HgZnS2 (No. 156) (lattice fixed to that of HgZnSe2) was studied in Stillinger-Weber (force field) (remark: without LO-TO splitting), where its highest phonon wavenumber at q = 0 (without LO–TO splitting) equals 386 1/cm.